First-principles data

We ran LAK on r2SCAN geometries on ZnO:Tl (P6₃mc) with [Tl] = 5.9×10²⁰ cm⁻³ (1.39% of Zn sites) (periodically repeated neutral dopants, lattice constants fixed at the undoped r2SCAN values, no SOC) (remark: not checked against measurements; a negative gap means that bands overlap; its carriers are neither clearly free nor bound) and found that its calculated gap between the doped cell's filled and empty bands (at the sampled k-points) is -0.199 eV.
When Ba on Hf's site next to Ti on Hf's site in monoclinic HfO2 [P21/c] (in its lowest form at each charge) is calculated with DD-r2SCAN (remark: the supercell may bias an open shell's anisotropy; not checked against measurements), the slope of the formation energy with tensile biaxial strain in the (001) plane (charge -3, Fermi level at the valence band top) is -396 meV/% and the slope of the formation energy with tensile strain under uniaxial stress along [100] (charge -3, Fermi level at the valence band top) is -259 meV/%.
We ran r2SCAN on Ag diffusing by the vacancy mechanism in VN [P-6m2, hexagonal] (occupying the N lattice site, associated with a missing N atom) (remark: this method missed its lab check; an upper bound) and found that its activation energy of diffusion at a fixed vacancy concentration is 2.43 eV.
We ran optB86b-vdW on r2SCAN geometries on dissolved Fe in Ti [P63/mmc] (remark: the same calculation in r2SCAN missed its lab check) and found that its equilibrium activation energy of diffusion as an interstitial, from its most stable site is 0.66 eV.
When one adsorbed N atom on the bare (110) surface of RuAl is calculated with r2SCAN+rVV10 (remark: not checked against measurements; the program warned about an electronic state; the slab's magnetism may be an artefact), the adsorption energy from the free atom (negative if bound) is -5.784 eV.
We ran HSE06 on the Mg–Be complex (Mg_Al–Be_Al) in AlN (charge -1, spin 1/2, about Cs symmetry, nucleus: N with 3 Al at 1.84 to 1.87 Å and 1 Mg at 2.01 Å, 3.38 Å from the atom with the most spin, mean of 2 alike) (remark: the sign means little, as η is near 1) and found that its quadrupole coupling eQVzz/h of ¹⁴N is -0.48 MHz and its field-gradient asymmetry η is 0.90.
When randomly placed In atoms on Rh sites in Rh [Fm-3m] (2.9 per 100 lattice sites) is calculated with LDA on PBEsol geometries, the density of states at the Fermi level is 1.2 states/(eV atom).
We ran r2SCAN+rVV10 on tetragonal (P42/nmc) ZrO2 co-doped with 6.25 at.% Sc and 3.12 at.% W (cation basis) (fully relaxed Zr29Sc2WO64 supercell, one special quasi-random structure) (remark: not checked against measurements; the cell is held, and may deform if free) and found that its mean optical permittivity is 5.11.